crystal, space group, system, theory, donor ionisation energy (EC − ED) [eV], "ionization energy of the deepest defect level, measured from the nearer band edge [eV]"
PN5S3F2, R3m, Li in an interstitial position, "r2SCAN+rVV10, against HSE06's band edges", 1.35, 1.35